{"formula": "non-crystalline In-Ga oxide of metal composition In:Ga = 1:2", "case": "O atom (bonded to 2 In and 2 Ga; 3.62 Å from the defect) at interstitial H (charge -1; as a hydroxyl; nearest metals Ga at 2.4 Å, Ga at 2.4 Å, Ga at 2.5 Å, Ga at 2.7 Å and In at 2.9 Å)", "xc": "HSE06 on r2SCAN geometries", "remark": "such values missed their lab check; a learned potential made the glass; metals trap two of the electrons, and in HSE06 such forms are almost never as stable as charge +1; includes a lasting rearrangement of the glass", "¹⁷O quadrupole coupling C_Q (eQV_zz/h) [MHz]": -3.18}
{"formula": "reaction cyclo[CCHCHCHCH]* → cyclo[CCCHCHCH]* + H* on Mo/N-terminated β-Mo2N(001)", "xc": "harmonic transition-state theory on r2SCAN+rVV10//rev-vdW-DF2", "remark": "the same calculation in rev-vdW-DF2 missed its lab check on barriers", "log10(k_1/s⁻¹), forward step, T = 200 °C": 8.1, "log10(k_1/s⁻¹), forward step, T = 300 °C": 9.0, "log10(k_1/s⁻¹), forward step, T = 400 °C": 9.7, "log10 of the backward rate constant in site⁻¹ s⁻¹ at 300 °C and unit coverages": 7.2}
{"formula": "SiC", "sg": "F-43m, #216", "case": "in hydrostatic tension", "xc": "HSE06 on r2SCAN geometries", "remark": "on a coarse k-mesh that may miss the band edges", "band-gap energy at the highest point of the r2SCAN stress–strain curve [eV]": 2.15}
{"formula": "non-crystalline Ga-Zn oxide of metal composition Ga:Zn = 1:5", "case": "O atom (of a hydroxyl; neighbours Zn at 2.05 Å (which has 4 O), Zn at 2.13 Å (4 O), Zn at 2.47 Å (5 O); H at 0.965 Å; 0.97 Å from the defect) at interstitial H (charge -1; as a hydroxyl; nearest metals Zn at 2.4 Å, Zn at 2.6 Å, Zn at 2.7 Å, Zn at 2.7 Å and Zn at 2.7 Å)", "xc": "LAK on r2SCAN geometries", "remark": "such values missed their lab check; a learned potential made the glass; metals trap two of the electrons, and in HSE06 such forms are almost never as stable as charge +1; includes a lasting rearrangement of the glass", "¹⁷O quadrupole coupling C_Q (eQV_zz/h) [MHz]": -7.33, "quadrupolar asymmetry parameter η_Q": 0.42}
{"formula": "amorphous In-Ga-Zn oxide (In:Ga:Zn = 3:2:1)", "case": "Ga atom (neighbours O at 1.87, 1.90, 1.93, 1.97 and 1.98 Å; nearest metal In at 2.98 Å; 2.38 Å from the defect) at interstitial H (charge +1; as a hydroxyl; nearest metals Ga at 2.4 Å, In at 2.6 Å, Ga at 2.7 Å, Ga at 3.1 Å and Ga at 3.2 Å)", "xc": "LAK on r2SCAN geometries", "remark": "such values missed their lab check; a learned potential made the glass; includes a lasting rearrangement of the glass; the sign means little, as η is near 1", "⁷¹Ga C_Q [MHz]": 13.8, "quadrupolar asymmetry parameter η_Q": 0.94}
{"formula": "interstitial hydrogen near the interface between amorphous Al2O3 and the underlying amorphous Si3N4", "case": "3.8 Å into the amorphous Si3N4 from interface 2, bonded to 1 N at charge +1, bonded to 1 Si at charge -1", "xc": "HSE06", "remark": "one site in one model; a metastable level; its rebonding leaves an atom further out short of a bond; the H stays a proton, with its electrons on the stack's own atoms; this method missed its lab check", "thermodynamic charge-state transition energy (+1/0) measured from the valence band top of amorphous Si3N4 [eV]": 3.26, "CTL (+1/0) depth below the a-Si3N4 CBM [eV]": 1.18, "thermodynamic charge-state transition energy (+1/0) measured from the valence band top of amorphous Al2O3 [eV]": 5.39, "CTL (+1/0) depth below the a-Al2O3 CBM [eV]": 0.05}
{"formula": "bare GaN(10-10)", "case": "C atom (bonded to 3 H and In; C-In 2.17 Å) of intact adsorbed InMe3, coverage 1.01 per nm²", "xc": "r2SCAN ΔSCF on r2SCAN+rVV10 geometries", "remark": "not checked against measurements; at best metastable, as a reacted form is lower", "ΔE_B(C 1s) relative to gas-phase TMIn (C bound to 3 H and In) [eV]": -1.10, "initial state contribution to the C 1s XPS shift relative to C bonded to 3 H and In in InMe3 vapour [eV]": 0.17, "ΔE_FS, final-state part of the C 1s CLS referenced to C bound to 3 H and In in gaseous In(CH3)3 [eV]": -1.27}
{"formula": "2H-MoTe2 (P63/mmc) with a substitutional O_Te density of 2.6×10²⁰ cm⁻³ (1% of the Te sublattice)", "case": "bulk layered crystal, periodic array of neutral dopants, at the undoped r2SCAN+rVV10 lattice, no spin-orbit coupling", "xc": "r2SCAN on r2SCAN+rVV10 geometries", "remark": "not checked against measurements", "calculated host bandgap before doping [eV]": 0.878, "calculated HOMO–LUMO gap of the doped supercell over the sampled k-points [eV]": 0.839}